DFT results

formula	case	functional	remark	solution energy (taking up bixbyite Sm2O3 and giving off monoclinic HfO2) [eV per Sm]
polar o-phase (Pca21) HfO₂ (001) film with 6 layers of metal ions and vacuum on both sides	P ∥ c, 1×2 supercell of area 52 Å², 2 OH⁻/H⁺ adsorbate pairs on the +/− polar faces, 2 Sm on Hf sites plus 1 V_O, dopants in the first cation layer at the − face	LDA on r2SCAN+rVV10 geometries	not checked against measurements	-0.542